When Zr at the Σ3 symmetric tilt boundary with (111) boundary plane and [1-10] tilt axis in fcc Rh (solute coverage of one atom per 0.75 nm²) is calculated with DFT-PBEsol (remark: the same calculation in r2SCAN missed its lab check), the energy change on moving the solute from a substitutional site in bulk Rh to the most stable segregation site is -0.10 eV.